DFT results

Calculations on a vanadium dopant on a Si site in 3C-silicon carbide (space group F-43m, no. 216) (net spin moment: 1 μB for charge 0, 2 μB for charge -1) with HISS (remark: such values missed their lab check) yield an emission FWHM at 0 K for hole capture in charge state -1 of 0.45 eV.